DFT results

Calculations on Sn3Ge3Si5C (space group Cm) with r2SCAN yield a mean distance from Sn to its nearest neighbour of 2.378 Å and a mean distance from Ge to its nearest neighbour of 2.267 Å.
With r2SCAN, we obtain for SnGe2Si4C3 (space group Cm, #8) a mean distance from Sn to its nearest neighbour of 2.251 Å and a mean distance from Ge to its nearest neighbour of 2.215 Å.